Crystal; Case; Method; Remark; Result
amorphous In-Ga-O with In:Ga = 1:1; Ga atom (bonded to 5 O at 1.88 to 2.27 Å), defect-free, melt-quenched sample 7; r²SCAN with semicore states; "such values missed their lab check; a learned potential made the glass"; ⁷¹Ga C_Q -18.6 MHz
sinoite (Si2N2O); Ti_Si defect, spin magnetic moments of 0 and 1 μB in charge states 0 and -1, respectively; r2SCAN; such energies were too low in their lab check; "vertical emission energy for radiative electron capture at charge state 0 0.82 eV; vertical optical transition energy for electron ionization at q = -1 2.62 eV; Eem for hole capture at q = -1 (vertical, if radiative) 3.00 eV; E_opt (vertical), hole photoionization to the valence band from charge 0 4.81 eV"